Calculated properties

Calculations on Hg3SSeTe in P3m1 with Stillinger-Weber (force field) (remark: without LO-TO splitting) yield a highest Γ-point phonon frequency of 331 cm⁻¹.
Calculations on Tl2BiSbS4 in C2/m with PET-OMAD-S (machine-learned potential) yield a lowest zone-center optical phonon frequency (negative if imaginary) of 37.80 cm⁻¹.